DFT results

| compound | case | theory | remark | log₁₀(r(TiN(100))/r(Si3N4)), T = 150 °C | log₁₀(r(TiN(100))/r(Si3N4)), T = 250 °C |
|---|---|---|---|---|---|
| bare TiN(100) substrate compared with an amorphous Si3N4 substrate exposing 4.3 NH2 and 4.3 NH sites per nm² | initial uptake of RuO4 after the inhibitor pyrrole (100 Pa; a layer with a one-molecule gap in each cell wherever it stays), P_prec = 10 Pa | transition-state theory on rev-vdW-DF2//r2SCAN+rVV10 (no better than guessing on published processes) | this method missed its lab check on sticking probabilities; first steps on ideal surfaces, not a film's selectivity; one patch of a glass that a learned potential made; the slab has a lower form; this approach missed its lab check on selectivity; uptake on Si3N4 is rough; uptake on TiN(100) may be too high | 9.5 | 9.0 |